Computed values

crystal; symmetry; functional; net magnetic moment μ [Bohr magnetons per atom]
In8GeSi7O28; Cm; r2SCANh; 0.00